Computed values

rutile molybdenum dioxide (space group P4₂/mnm, tetragonal) (initial structure: rutile) was studied in HSE06, where its net magnetic moment μ equals 0.7 μB/atom.
AlRuLa₂O₆ (space group P4/mmm, tetragonal) (P = 3 GPa) was studied in PBE, where its net magnetic moment μ equals 0.0 μB/atom.
orthorhombic lanthanum manganite (biaxially strained by +1.6% in the (001) plane, cell otherwise fixed) was studied in r2SCAN, where its net magnetic moment μ equals 0.8 μB/atom.
Within rSCAN, FeCoNi2 (space group F-43m) is found to have a net magnetic moment μ of 1.5 μB/atom.